Crystal & Space group & Theory & Remark & Result \\
\hline
In2Al4As5P & P3m1 & optB88-vdW & - & CBM effective mass 0.09 m0 \\
CdSn3O4 & P4mm & rev-vdW-DF2 & - & V/N 17.7 Å³ per atom \\
SrGa2O4 & Pnma & PBEsol & - & orientationally averaged effective hole mass (harmonic average) 1.200 m0 \\
ZrCo5Al2 & R-3m & PBEsol & doubtful & frequency of the lowest Γ-point optical mode (negative values denote imaginary frequencies) 133.2 cm-1 \\